DD-r2SCANH with spin-orbit coupling predicts that MgIn3SnP5 in P21 has a theoretical band gap of 1.95 eV.
HSE06 predicts that BaSnGe in Pnma has a theoretical band gap of 0.57 eV.
DD-RSH-CAM with spin-orbit coupling predicts that AgBe2AlTe4 in I-4 has a theoretical band gap of 2.32 eV.
r2SCAN0 predicts that Rb3Ba2W2O8(AsO4) in P21/m has a theoretical band gap of 6.18 eV.
HSE06 gives Li2BiSbSe2S2 in R-3m a theoretical band gap of 1.18 eV.
HSE06 predicts that BaY2Si3O10 in P21/m has a theoretical band gap of 6.67 eV.
r2SCAN+rVV10 predicts that Li2HgTe2 in Fdd2 has a theoretical band gap of 1.65 eV.
DD-r2SCANH with spin-orbit coupling predicts that CuSi2BAs4 in I-4 has a theoretical band gap of 0.67 eV.
DD-RSH-CAM with spin-orbit coupling predicts that Ba6ThO8 in Fm-3m has a theoretical band gap of 5.38 eV.
an optimally tuned hybrid with spin-orbit coupling gives wolframite-type ScTaO4 in P2/c a theoretical band gap of 6.43 eV.
HSE06 gives BeTa2O4 in P63/mmc a theoretical band gap of 2.63 eV.
r²SCAN gives LaBiHf2O7 in P3121 a theoretical band gap of 4.18 eV.
r²SCAN predicts that SrLa2Si2S2 in R-3m has a theoretical band gap of 0.00 eV.
r²SCAN gives LiTi5C4O2 in P-3m1 a theoretical band gap of 0.00 eV.
HSEsol gives MgGa2SiAs4 in I-42m a theoretical band gap of 1.57 eV.
DD-RSH-CAM with spin-orbit coupling predicts that Sr2Sn2V4WMoO22 in P1 has a theoretical band gap of 5.50 eV.
r²SCAN gives BaPbTi2O6 in R3m a theoretical band gap of 2.82 eV.
DD-RSH-CAM gives LiAl3P2S2 in P-4m2 a theoretical band gap of 3.39 eV.
HSE06 predicts that corundum-type Mg4Ta2O9 has a theoretical band gap of 5.97 eV.
r2SCAN+rVV10 gives TlTaW2Se6 in P-62m a theoretical band gap of 0.90 eV.
DD-RSH-CAM with spin-orbit coupling predicts that PbC2NH8I2Br in P1 has a theoretical band gap of 2.14 eV.
HSE06+D3 predicts that OF2 (oxygen difluoride) in Aea2 has a theoretical band gap of 6.23 eV.
HSE06 predicts that stannite Cu2HgSiTe4 has a theoretical band gap of 0.88 eV.
HSE06 predicts that Ba2AgInP2H2 in Pmna has a theoretical band gap of 1.68 eV.